DFT results

corundum (aluminum(III) oxide), oxygen divacancy (V_O–V_O), charge state +1, total spin 1/2, approximate point group Ci (-1) / r2SCAN on HSE06 geometries / N↑ − N↓ summed over all Al atoms: 0.70 electrons / N↑ − N↓ summed over all O atoms: 0.30 electrons